Simulation summary

Task: estimate the DFT-PBEsol result for SnPb (space group #166).
Answer: density of states within about 0.2 eV of the Fermi level 0.518 states/eV per atom and mean Fermi velocity 13.34 10⁵ m/s